When cubic Cu1 Ru2 W1 [Fm3̄m] is calculated with PBEsol, the ΔEf is 0.10 eV/atom. When Na2AuH5 [I4mm] is calculated with PBEsol, the electron band mass is 0.45 m0. When La2Y2O4TeSe [Amm2] is calculated with r2SCAN0, the calculated band gap is 3.85 eV. We ran WC on cubic Cd1 F6 Si1 [Fm3̄m] (at p = 16 GPa) and found that its calculated lowest direct band-gap energy E_dir is 6.337 eV. We ran HISS on tetragonal As1 Ga1 Pt2 Zr2 [I4̄2d] and found that its calculated band gap is 1.52 eV. We ran TM on orthorhombic La1 Sb1 Si1 Sn1 [Pmmm] and found that its V/N is 24.2 Å3/atom. When Cd6Te5Se [Cm] (+0.75% biaxial strain in the (010) plane) is calculated with AK13, the calculated lowest direct band-gap energy E_dir is 1.660 eV. We ran HISS on orthorhombic C1 Si4 Sn1 [Imm2] (at p = 12 GPa) and found that its calculated band gap is 0.00 eV.